Calculated properties

r2SCAN meta-GGA run on V7S8 (C2) finished: density of states at the Fermi level = 0.78 per eV per atom
r2SCAN+rVV10 run on MnCrS4 (C2/m) finished: density of states at the Fermi level = 0.36 per eV per atom
r2SCAN meta-GGA run on Pd6CuGa (P4/mmm) finished: density of states at the Fermi level = 0.95 per eV per atom
r2SCAN meta-GGA run on Hf2AgZn (P4mm) finished: density of states at the Fermi level = 0.30 per eV per atom